ordered Sc0.75Al0.25N (space group R-3m) (-1.5% uniaxial strain along [11-20], other dimensions held) was studied in LAK, where its harmonic mean of the directional hole effective masses equals 0.431 mₑ. Ge4SSe2Te (space group Cm) was studied in r²SCAN+rVV10, where its volume equals 24.3 A^3/atom. Fe3Zn (space group Fm-3m) (at 5 GPa) was studied in PBEsol, where its lattice constant a equals 5.657 Å, its crystallographic density Dx equals 8.547 g/cc, its average nearest-neighbor distance equals 2.449 Å and its average nearest-neighbor distance at the 8-coordinate Zn site equals 2.449 Å. rocksalt SnAs (at 1 GPa) was studied in PBE+D3(BJ), where its mean density of states in a window of roughly ±0.2 eV centred on EF equals 0.308 states/eV per atom and its average band velocity magnitude at EF equals 15.14 10⁵ m/s.